| formula | symmetry | case | functional | remark | result | experimental value |
|---|---|---|---|---|---|---|
| orthorhombic magnesium germanium nitride | Pna2_1, #33 | - | r2SCAN+rVV10 | - | K0 165 GPa | - |
| In31MoSe40S8 | P1 | - | r2SCAN+rVV10 | - | K0 45 GPa | - |
| Cs6Pb5InBr18 | P-1 | - | r2SCAN+rVV10 | - | total magnetic moment per atom 0.0 μB per atom | - |
| defect chalcopyrite cadmium aluminum selenide | - | - | the RPA on the bulk modulus (on r2SCAN's orbitals) | - | bulk modulus in the random-phase approximation 40 GPa | bulk modulus 52.1 GPa (tetragonal, chalcopyrite type, 80 K, Birch-Murnaghan fit) |
| Pt3Ca5(112) surface | I4/mcm, #140 | - | DFT (r2SCAN) | - | electron work function 2.7 eV | - |
| Tl2WO6 | P321 | (11-20) surface | DFT (r2SCAN) | - | surface energy γ 0.8 J/m² | - |
| C14 Co2Mg | - | - | DFT (r2SCAN) | - | cell volume per atom 13 Å³/atom | - |
| c-boron monoarsenide(331) surface | - | - | r2SCAN+rVV10 | may be polar | surface energy γ 2.1 J/m² | - |
| Pt3Ni2Ta4 | Imm2, #44 | - | DFT (r2SCAN) | - | ΔHf -0.5 eV atom⁻¹ | - |
| YScAl | Pnma | no spin | DFT (r2SCAN) | - | cell volume per atom 24 Å³/atom | - |
| Fe4LiB4 | P4_2/n, #86 | - | r2SCAN, with faces that a learned potential relaxed and DFT didn't | - | E_f (5 nm NP, from slabs relaxed by MLIP, not DFT) 0.072 eV atom⁻¹ | - |
| MgBa2H6 | Fm-3m, #225 | Cs at the Ba position | r2SCAN+rVV10, against HSE06's band edges | - | donor transition level below the conduction band minimum 2.06 eV; acceptor charge transition level referenced to the VBM 1.32 eV; ionization energy of the deepest defect level, measured from the nearer band edge 1.32 eV | - |